DFT results

When K impurity in ZrN in No. 225 (chemical potentials bounded by the elemental phases or spontaneous vacancy formation, competing compounds not considered) is calculated with optB86b-vdW on r2SCAN geometries (remark: the same calculation in r2SCAN missed its lab check), the equilibrium activation energy Q for diffusion via Zr vacancies in the Zr-rich limit, measured from its lowest-energy site is 6.96 eV and the activation energy for Zr-vacancy-mediated diffusion at equilibrium under N-rich conditions, referenced to the most stable site is 4.14 eV.
We ran RPBE on r2SCAN geometries on dissolved Sb in ZrC in Fm-3m (rich limits set by the pure elements or spontaneous vacancies, ignoring other compounds) (remark: the same calculation in r2SCAN missed its lab check; this route is in doubt) and found that its equilibrium activation energy Q for diffusion via Zr vacancies in the Zr-rich limit, measured from its lowest-energy site is 10.16 eV and its activation energy for Zr-vacancy-mediated diffusion at equilibrium under C-rich conditions, referenced to the most stable site is 8.03 eV.